DFT results

Crystal	System	Functional	Remark	Result
a Ga vacancy near the interface of HfO2 on GaAs(110)	7.1 Å into the GaAs from interface 2, the lower (110) face of GaAs against HfO2, at a site bonded to 4 As	HSE	one site in one model; a metastable level; the defect moves or rebonds away from this site; this method missed its lab check; includes rebonding	optical (vertical) defect level for charge 0 → -1, referenced to the valence band edge of GaAs 1.29 eV; E_rel (q: 0 → -1, after the vertical transition) 1.22 eV; 1D configuration coordinate offset ΔQ, charge states 0/-1 19.6 amu^½ Å
Ga on As's site near the interface of Al2O3 on As-terminated GaAs(001)	6.5 Å into the GaAs from interface 2, the lower As-terminated (001) face of GaAs against Al2O3, at a site bonded to 4 Ga	HSE	one site in one model; not converged with the cell's size; this method missed its lab check	optical (vertical) defect level for charge 0 → -1, referenced to the valence band edge of GaAs 0.81 eV; E_rel (q: 0 → -1, after the vertical transition) 0.35 eV; optical (vertical) defect level for charge -1 → 0, referenced to the valence band edge of GaAs 0.24 eV; E_rel (q: -1 → 0, after the vertical transition) 0.22 eV; 1D configuration coordinate offset ΔQ, charge states 0/-1 3.3 amu^½ Å
an As vacancy near the interface of pseudomorphic Al0.25Ga0.75As on GaAs(001)	9.2 Å into the GaAs from interface 1, at a site bonded to 4 Ga	HSE	one site in one model; a metastable level; the defect moves or rebonds away from this site; not converged with the cell's size; this method missed its lab check	optical (vertical) defect level for charge -2 → -3, referenced to the valence band edge of GaAs 0.99 eV; E_rel (q: -2 → -3, after the vertical transition) 0.27 eV; optical (vertical) defect level for charge -3 → -2, referenced to the valence band edge of GaAs 0.57 eV; E_rel (q: -3 → -2, after the vertical transition) 0.15 eV; 1D configuration coordinate offset ΔQ, charge states -2/-3 3.4 amu^½ Å